Task: estimate the TASK result for C interstitial near the nitrided SiO₂/4H-SiC interface on the polar faces (0.6 Å into the amorphous SiO2 from interface 2, the C face, (000-1), of 4H-SiC against nitrided SiO2, bonded to 1 N + 1 O + 1 Si at charge +2, bonded to 1 N + 1 O + 2 Si at charge -2) (remark: one site in one model; one charge is only metastable; includes a wider rearrangement of the stack; the same calculation in HSE06 missed its lab check).
Answer: Et − Ev (+2/0), 4H-SiC -0.58 eV and Et − Ev (-1/-2), 4H-SiC 3.33 eV